According to r²SCAN+rVV10, Cd3O2Cl2 in P2_1/c has a net magnetization of 0.00 Bohr magnetons per atom.
At the r2SCAN meta-GGA level, B2 ScZn shows a net magnetization of 0.00 Bohr magnetons per atom.
At the r2SCAN meta-GGA level, RbBaScGe2O7 in P21/m shows a net magnetization of 0.00 Bohr magnetons per atom.
At the r2SCAN meta-GGA level, MnCN2 in R-3m shows a net magnetization of 0.00 Bohr magnetons per atom.
At the r²SCAN+rVV10 level, scandium aluminate in R3c shows a net magnetization of 0.00 Bohr magnetons per atom.
At the DFT (PBE) level, LaPt in P6_3/mmc shows a net magnetization of 0.00 Bohr magnetons per atom.
According to r²SCAN+rVV10, gallium antimonate in P2_1/c has a net magnetization of 0.00 Bohr magnetons per atom.
According to r2SCAN meta-GGA, RhCuGa2 in Cmme has a net magnetization of 0.00 Bohr magnetons per atom.
At the r²SCAN+U level, K2NiF4-type Sr2MnO4 shows a net magnetization of 0.00 Bohr magnetons per atom.
At the DFT (PBE) level, BaLaPt in Cmcm shows a net magnetization of 0.00 Bohr magnetons per atom.
At the r²SCAN+rVV10 level, CsAu3Ga2Sb2 in P-4m2 shows a net magnetization of 0.00 Bohr magnetons per atom.
According to r2SCAN meta-GGA, cadmium metaborate in P6_3 has a net magnetization of 0.00 Bohr magnetons per atom.
At the r2SCAN meta-GGA level, Y5Pd2Tl in I4/mcm shows a net magnetization of 0.09 Bohr magnetons per atom.
At the r²SCAN+U level, hexagonal strontium nickelate shows a net magnetization of 0.00 Bohr magnetons per atom.
According to r²SCAN+rVV10, Tl2TiO3 in Cmcm has a net magnetization of 0.00 Bohr magnetons per atom.
At the r2SCAN meta-GGA level, Bi2MgGeO6 in R3 shows a net magnetization of 0.00 Bohr magnetons per atom.